[DFT (PBE)] monoclinic MnFeGe2 (P2_1, monoclinic), uniaxially strained by -0.8% along [100]: maximum first-shell bond length around manganese = 2.904 angstrom, average lateral strain = 0.206 %
[DFT (PBE)] orthorhombic MnCoF4 (Cmm2, orthorhombic), uniaxially strained by -1.6% along [010]: maximum first-shell bond length around manganese = 2.171 angstrom, average lateral strain = 0.328 %